AlB2-type scandium diboride (P6/mmm), sodium-for-scandium substitution, sublattice concentration 1/8
functional: optB88-vdW
density of states within about 0.4 eV of the Fermi level: 0.250 states/eV per atom

rhombohedral CoSe (#160), Bi_Se, sublattice concentration 1/15
functional: DFT (PBEsol)
density of states within about 0.4 eV of the Fermi level: 0.812 states/eV per atom